* delta-titanium nitride, -2% uniaxial strain along [001]: rSCAN DOS within ~0.2 eV of EF 0.400 states/eV per atom, average Fermi velocity 7.415 10⁵ m/s, energy difference ΔE with respect to the unstrained lattice 7.636 meV per atom, σ_uniaxial (tensile > 0) -12.85 GPa
* FeCoPtNi in Pmmm, -2% uniaxial strain along [010]: EAM (force field) atomic volume 11.7 Å3/atom
* IrCoCu2Al4 in Cmm2, +1.5% uniaxial strain along [010]: PBE cell length a 5.053 Å, unit cell dimension b 8.156 Å, c lattice constant 5.137 Å, crystal density 7.627 g/cm3, average nearest-neighbour interatomic distance 2.534 Å, min. Co–1NN distance 2.547 Å
* ordered W0.5Mo0.5Se2, two-dimensional (2D) nanosheet, +1.5% uniaxial strain in its plane, at right angles to a shortest lattice vector: PBE energy difference ΔE with respect to the unstrained lattice 2.377 meV per atom, 2D uniaxial stress σ (positive in tension) 1.559 N/m
* Hf4CN3 in C2/m, +3% biaxial strain in the (001) plane, other dimensions held: CHGNet 0.3.0 (machine-learned potential) energy difference ΔE with respect to the unstrained lattice 33.15 meV per atom, mean biaxial stress (tension positive) 13.57 GPa
* LuYSc2O6 in Imm2: PBEsol hole conductivity effective mass (directional harmonic mean) 1.070 m_0
* YScAl2O6 in P-3m1, on the lattice of YLuAl2O6: PBEsol calculated energy gap 3.57 eV
* Ru3WO8 in R-3, +2.4% biaxial strain in the (0001) plane, other dimensions held: PBEsol average nearest-neighbour interatomic distance 2.004 Å, min. W–1NN distance 1.990 Å, first-shell W bond distance (max.) 1.990 Å
* ordered Ba0.5Ca0.5TiO3 in Fm-3m, +2% biaxial strain in the (110) plane: PBEsol calculated energy gap 1.69 eV
* InAl2P3 in P3m1: PBE electron effective mass m* 0.36 m_0
* ordered Si0.5Ge0.5 in R-3m: AM05 calculated smallest direct gap 0.971 eV
* Ba2ScTaS6 in R-3: PBE atomic volume 24.3 Å3/atom